{"formula": "Si(100)-(2×1), with one NH2 and one H on each dimer, and every NH2 on the same side of the row versus methylated amorphous SiO2 (a model of SiOCH), with 2.8 Si-CH3 and 1.4 OH per nm²", "case": "initial uptake of tricarbonyl(2,3-dimethylbutadiene)ruthenium with no inhibitor, p_precursor = 10 Pa", "xc": "transition-state theory on optB88-vdW//r2SCAN+rVV10 (no better than guessing on published processes)", "remark": "r2SCAN+rVV10 missed its lab check on sticking probabilities; first steps on ideal surfaces, not a film's selectivity; one patch of a glass that a learned potential made; the slab may have a lower form; this approach missed its lab check on selectivity; uptake on SiOCH may be too low", "decadic logarithm of the uptake rate on nitrided Si divided by that on SiOCH at 150 °C": -4.5}